Simulation summary

francium potassium silver antimonide FrK2Ag3Sb2 (space group R-3m, #166) | HSE06 hybrid DFT | theoretical smallest direct gap: 1.710 eV
lithium mercury thallium oxide LiHg2TlO4 (space group I-42m, #121) | DFT (PBEsol) | volume: 15.6 Å³/atom
zirconium zinc oxide Zr2ZnO (space group Cmcm, #63) | SevenNet-l3i5 (machine-learned potential) (remark: without LO-TO splitting) | top optical phonon: 516 cm-1
Ac2O3 (space group P-3m1) | OFR2 (remark: doubtful) | hole mass (harmonic mean over directions): 1.390 m_e
ordered TiFeRhAl0.5Ga0.5 (space group P-4m2, #115) | WC | volume: 13.0 Å³/atom
barium bismuth niobium oxide Ba2BiNbO6 (space group C2/m, #12) | HSE06+BSE | refractive index at 589 nm with excitons: 2.564
BrCl5Cs2Mn (space group I4mm, #107), 120° spiral spin structure | HSE06 hybrid DFT | largest spin moment on one atom: 3.302 μB | energy relative to the parallel start: -3.318 meV per Mn atom
Y2WCo2 intermetallic (space group Immm, #71) | r2SCAN meta-GGA | density of states within about 0.2 eV of the Fermi level: 0.820 states/eV per atom